Calculated properties

amorphous SiO2 with a surface OH concentration of 4.1 per nm², reaction O-H* + (O)2SiH(NMe2)* → (O)3SiH* + HNMe2 (later ligand exchange; following O-H* + SiH(NMe2)3 → O-SiH(NMe2)2* + HNMe2 and then O-H* + O-SiH(NMe2)2* → (O)2SiH(NMe2)* + HNMe2; the grafted Si is bonded to two O of the surface), 1.45 nm² cell | ωB97M-V//r2SCAN+rVV10 with a CCSD(T) cluster correction (remark: r2SCAN+rVV10 missed its lab check on barriers; may be largely strain; one patch of a glass that a learned potential made; the path ends above the lowest product, and the step's own rise may be far lower) | max(E_j − E_i) over all states i and later states j of the reaction path, including the desorbed state 1.74 eV
hydroxylated α-phase Al2O3(0001) at 15.3 bridging OH per nm², reaction O-H* + Ta(OEt)5 → O-Ta(OEt)4* + EtOH (first ligand exchange), 1.37 nm² cell | RPBE//r2SCAN+rVV10 (remark: r2SCAN+rVV10 missed its lab check on barriers; the path ends above the lowest product, and the step's own rise may be far lower) | overall barrier E_b (biggest climb from any state to a downstream state, up to and including desorption) 1.19 eV
(01-12) GaF3 at the fivefold site, ligand transfer F* + HI → I* + HF, which hands I to a top Ga atom (originally bonded to 5 F), 2.01 nm² cell | rev-vdW-DF2//r2SCAN+rVV10 (remark: r2SCAN+rVV10 missed its lab check on barriers; a barrierless path may exist; a lower path may exist; the product has a lower form; the saddle may be that of another motion) | largest cumulative energy rise from any state to a later one on the reaction and desorption pathway 1.31 eV
inward diffusion of B at the Si/Ti-terminated Ti5Si3(0001) surface, 2.1 B atoms/nm², from its most stable site on the surface to that up to 2.15 Å deep | r2SCAN+rVV10 on rescaled rev-vdW-DF2 geometries (remark: not checked against measurements; the slab may have a lower magnetic state) | E_a (overall, without ZPE) 0.26 eV
H/Si0.5Ge0.5(100)-(2×1) at a coverage of one H on each dimer atom, etch step (*Ge)2(*SiH)Ge• + Br2(g) → (*Ge)2(*SiH)GeBr + Br(g) (the dangling bond taking Br from Br2), 1.22 nm² cell | RPBE//r2SCAN+rVV10 (remark: r2SCAN+rVV10 missed its lab check on barriers; a higher saddle may lie on the way; no saddle was found; one random arrangement of the alloy; other bonds change too; semilocal DFT tends to lower or remove radicals' barriers; the by-product is still bonded) | max(E_later − E_earlier) over all pairs of states on the reaction pathway, desorption included 0.58 eV
outward hopping of N atoms at the RuAl(110) surface with Al/Ru termination, 1.3 N atoms/nm², from its most stable site up to 2.15 Å deep to that on the surface | rev-vdW-DF2 (remark: not checked against measurements) | E_a (overall, without ZPE) 0.27 eV | ZPE correction to E_a -0.02 eV | pre-exponential factor k_0 of the rate coefficient at 300 °C 7.1e+12 s⁻¹
out-diffusion of fluorine at the (10-10) face of ruthenium, 1.4 F atoms/nm², from its most stable site 2.15 to 4.3 Å deep to that up to 2.15 Å deep | RPBE on rescaled rev-vdW-DF2 geometries (remark: not checked against measurements) | E_a (overall, without ZPE) 0.82 eV
diffusion of subsurface N toward the stepped Ir(211) surface, the most weakly bound atom of an adsorbed layer of 9.6 N atoms/nm² (7 per cell), with the others left on the surface, from its most stable site up to 2.15 Å deep to that on the surface | r2SCAN+rVV10 on rescaled rev-vdW-DF2 geometries (remark: not checked against measurements) | E_a (overall, without ZPE) 0.51 eV
amorphous HfO2 surface with an F coverage of 6.7 nm⁻², ligand transfer F* + Ga(CH3)3 → CH3* + GaF(CH3)2, which hands CH3 to a top Hf atom (originally bonded to 5 F and 1 O), 1.19 nm² cell | RPBE//r2SCAN+rVV10 (remark: r2SCAN+rVV10 missed its lab check on barriers; a higher saddle may lie on the way; a lower path may exist; a more strongly bound state lies off this path; one patch of a glass that a learned potential made; the barrier may be largely the molecule's release from another site; the saddle may be that of another motion; the surface is metastable, as it has a lower form) | largest cumulative energy rise from any state to a later one on the reaction and desorption pathway 1.23 eV
Au(111) with 0.9 F/nm² on the terrace, etch step *AuF + *F → AuF2(g) (the Au is an adatom, and takes F from the terrace), 1.16 nm² cell | r2SCAN+rVV10 (remark: not checked against measurements; the open-shell product is less sure) | largest cumulative energy rise from any state to a later one on the reaction and desorption pathway 2.94 eV
outdiffusion of carbon at the Al3Ti(110) surface with Al termination, 1.4 C atoms/nm², from its most stable site up to 2.15 Å deep to that on the surface | BEEF-vdW on rescaled rev-vdW-DF2 geometries (remark: not checked against measurements) | E_a (overall, without ZPE) 1.49 eV
GaN(10-10), with one NH2 on each top Ga and one H on each top N, etch step *Ga + *NH + HF(g) + H2O(g) → *Ga-F + *NH-H + H2O(g) (HF splitting its H-F bond over Ga and NH, with H2O as the proton's relay), 0.99 nm² cell | rev-vdW-DF2//r2SCAN+rVV10 (remark: not checked against measurements; a better way to the gas may need less; a lower path may exist) | max(E_later − E_earlier) over all pairs of states on the reaction pathway, desorption included 3.05 eV